Sc(cyclo[C(CH2)CHCHCHCH])(MeCp)2 adsorbed on Sc/Si-terminated ScSi(010) (axes c < a < b) | optB88-vdW//rev-vdW-DF2 (remark: the same calculation in rev-vdW-DF2 missed its lab check; an adsorbate's ring lies on the surface, and has nearly left its metal) | formation energy (against Sc(s), CH4(g) and H2(g)) 13.17 eV